compound  symmetry  system  functional  result  expt.
Ag  Fm-3m  +1.5% biaxial strain in the (110) plane, other dimensions held  r2SCAN  electron-phonon interaction constant lambda 0.162; electronic mean free path at T = 300 K 43.23 nm  unstrained Ag (Fm-3m): electron–phonon coupling constant = 0.13 (recommended thermodynamic lambda)
CsBaAs  P4/nmm, No. 129  -  PET-OMAD-S (machine-learned potential)  G_Hill 3.73 GPa; isotropic Young's modulus in the Voigt–Reuss–Hill (VRH) scheme 10.28 GPa; second-order elastic constant C11 25.97 GPa; second-order elastic constant C12 2.45 GPa; second-order elastic constant C13 11.60 GPa; second-order elastic constant C33 24.41 GPa  -